{"formula": "3C-carborundum", "sg": "F-43m, #216", "case": "(110)-oriented surface, 6.2 Å thick hydrogen-passivated film", "xc": "rSCAN", "E_vac − E_CBM [eV]": 2.6}
{"formula": "KLuS2", "sg": "R-3m", "case": "(11-20) surface, 6.0 Å film", "xc": "HSE06@PBE", "E_vac − E_CBM [eV]": 1.9}